AuNa5Sb2 (R-3m) by HSE -> calculated band gap 0.68 eV
HfK6F12 (R-3) by HSE -> calculated band gap 0.00 eV
CdSnVF6 (P-31c) by HSE -> calculated band gap 2.16 eV
Ga5Mg4Sc (P4/mmm) by r²SCAN -> calculated band gap 0.00 eV
ScAuS2 (P2/c) by HSE -> calculated band gap 1.86 eV
BiNa5Se4 (Immm) by HSE -> calculated band gap 1.88 eV
HoCl2F (Immm) by r2SCAN+rVV10 (remark: 4f levels left out) -> calculated band gap 4.84 eV
Sr2Ag2USe5 (C2/m) by HSE -> calculated band gap 1.82 eV
NbHf2ScN4 (P2/m) by HSE -> calculated band gap 0.00 eV
CsNaCeCl6 (P-31c) by HSE -> calculated band gap 3.34 eV
CsSb2O8P (C2/m) by r²SCAN -> calculated band gap 3.06 eV
Fr5H3Br2 (C2/m) by r2SCAN+rVV10 -> calculated band gap 2.80 eV
CuVO3F (P-1) by HSE -> calculated band gap 3.41 eV
KCN7 (potassium 5-azidotetrazolate) (P2_1/c) by HSE -> calculated band gap 4.62 eV
InTl3Br4 (I4/mmm) by HSE -> calculated band gap 1.98 eV
TcLa6Br10 (P-1) by HSE -> calculated band gap 0.90 eV
Ga2Ba3Si4 (C2/m) by r²SCAN -> calculated band gap 0.00 eV
NaHAt (P-1) by HSE -> calculated band gap 4.13 eV
KTb(SeO4)2 (P-3) by HSE (remark: 4f levels left out) -> calculated band gap 6.05 eV
Pd9Ta2Y (P4/mmm) by r²SCAN -> calculated band gap 0.00 eV
double perovskite HoSr2SbO6 by HSE (remark: 4f levels left out) -> calculated band gap 5.71 eV
CaGa2As2 (R-3m) by GW (G0W0@HSE06) -> calculated band gap 0.70 eV
VMnKCl6 (P312) by HSE -> calculated band gap 2.49 eV
SnMnSb2O8 (Cmmm) by HSE -> calculated band gap 0.67 eV